PBE+D3(BJ) run on WS2 (tungsten disulfide), sheet, bilayer, one layer rotated by 180°, S directly above W finished: electron affinity χ = 3.9 eV
PET-MAD-S 1.6 (machine-learned potential) run on Ga2Al2AsP2Sb [Pm] finished: formation energy = -0.4 eV per atom
PET-OMAD-S (machine-learned potential) run on hexagonal SrLaGe4 [#191], superlattice period 2 + 2 finished: volume = 24 Å³ per atom
WC run on monoclinic Sn4S2SeTe [#6] (remark: doubtful: the gap is so narrow that the bands may be inverted) finished: CBM effective mass = 0.19 m_0
PBE run on hexagonal ZrN (zirconium nitride) [#194] finished: electronic density of states near the Fermi level (within about 0.4 eV) = 0.367 states/eV per atom
r2SCAN run on hexagonal Co6AgIr [#187], superlattice period 1 + 1 finished: magnetic moment = 1.5 μ_B/atom
r2SCAN+D4 run on BiSbSTe2, sheet, bilayer, 180° twist, Te on top of Te (remark: doubtful) finished: electron affinity χ = 4.2 eV
TASK run on monoclinic Be2Br3Cl [#8] finished: theoretical band gap = 7.7 eV
r2SCAN run on orthorhombic nickel germanide [#62] finished: electronic density of states near the Fermi level (within about 0.4 eV) = 0.310 states/eV per atom
PBE run on BiScO3 [P63/mmc] finished: density = 6.693 g/cm^3, mean distance to the closest neighbouring atom = 2.156 Å, lattice parameter along the a axis = 3.646 Å, unit cell dimension c = 13.02 Å, average distance d_avg from Bi to the 6 nearest atoms = 2.405 Å
r2SCAN run on CdHgAs4 [P2221], 2 + 2 superlattice (remark: doubtful) finished: electronic density of states near the Fermi level (within about 0.4 eV) = 0.110 states/eV per atom
LDA run on ScSbSeTe2, sheet, two layers, turned 180°, Te over Sc (remark: doubtful) finished: WF = 5.8 eV
PET-MAD-S 1.6 (machine-learned potential) run on monoclinic ZrTiSiGe [#6] finished: volume = 17 Å³ per atom
CHGNet 0.3.0+D3(BJ) (machine-learned potential) run on orthorhombic Ga2PAs [#31] finished: volume = 21 Å³ per atom
PW91 run on AlGaP2 [P3m1], 1 + 1 superlattice finished: volume = 21 Å³ per atom
WC run on trigonal AlGaNAs [#156] finished: formation energy = -0.5 eV per atom
PET-MAD-S 1.6 (machine-learned potential) run on tetragonal Mo6IrPt [#115], superlattice period 2 + 2 finished: Hill-averaged shear modulus GH = 77.66 GPa, VRH Young's modulus = 207.8 GPa, νH = 0.338, vL (polycrystal) = 4.945 km s⁻¹, polycrystalline shear wave velocity = 2.446 km s⁻¹, Debye temperature derived from elastic moduli = 328.6 K
PBE run on CoNiCu2 [P2/m], 1 + 1 superlattice finished: formation energy = 0.0 eV per atom
LDA run on CdCl2 (cadmium chloride), sheet (remark: doubtful: it includes the strain energy of another functional's geometry) finished: formation energy = -1.2 eV per atom
rev-vdW-DF2 run on GeSb2S4, sheet, parallel-stacked bilayer with S directly above non-interfacial S (remark: doubtful) finished: WF = 4.9 eV
PBEsol run on trigonal Al2B2N2AsP [#156], superlattice period 2 + 2 (remark: doubtful: the gap is so narrow that the bands may be inverted) finished: CBM effective mass = 0.27 m_0
PBE+D3(BJ) run on HfSTe, sheet, bilayer, one layer rotated by 180°, Te directly above Hf (remark: doubtful) finished: WF = 4.8 eV
r2SCAN run on Al2Ga2PAs2Sb [Amm2], 1 + 1 superlattice finished: theoretical band gap = 0.7 eV
SevenNet-l3i5 (machine-learned potential) run on orthorhombic TiRuPtCu [#47] (remark: doubtful: it relaxed to a cell whose proportions differ from the given one's by over 8%) finished: formation energy = -0.5 eV per atom
HSE06 run on trigonal InGaPAs [#156] finished: theoretical band gap = 0.8 eV
PBE run on monoclinic Ga3AlP2SbAs [#8], superlattice period 3 + 3 finished: volume = 24 Å³ per atom
LDA run on PbSe, sheet, two layers, turned 180°, Pb over Pb (remark: doubtful) finished: valence band maximum below the vacuum level = 6.1 eV
PBE run on trigonal Cd4TeSSe2 [#156], superlattice period 1 + 1 (remark: doubtful: so small a gap may close between the k-points) finished: theoretical band gap = 0.1 eV
PBE+D3 run on InSe, sheet, two layers, parallel, Se over Se finished: theoretical band gap = 1.2 eV
r2SCAN run on InAlSbAs [P3m1], 1 + 1 superlattice finished: theoretical band gap = 0.0 eV
rSCAN run on GeSb2Se4, sheet (remark: doubtful) finished: electron affinity χ = 5.6 eV
MACE-MPA-0 (machine-learned potential) run on Pb3CdTe2Se2 [Cm], 1 + 1 superlattice finished: Debye temperature derived from elastic moduli = 151.5 K